Computed values

- TlYP2Se6 (P2_1): r2SCAN+rVV10 electron occupation of the 6s subshell per thallium atom 2.0, DOS-weighted average of E − E_VBM over occupied Tl 6s states -4.06 eV, electron occupation of the 6p subshell per thallium atom 1.0, electron occupation of the 4d subshell per yttrium atom 1.7, electron occupation of the 3p subshell per phosphorus atom 3.0, electron occupation of the 4p subshell per selenium atom 4.4
- ScPt4ZnGa2 (P4/mmm): r²SCAN plasma energy 6.04 eV, square root of the mean-square Fermi velocity 8.94 ×10⁵ m/s, interconnect figure of merit ρλ 12.2 ×10⁻¹⁶ Ω m², lowest free-carrier plasma energy 2.16 eV, maximum plasma energy ħω_p 7.24 eV, ρ × λ (best axis) 8.59 ×10⁻¹⁶ Ω m²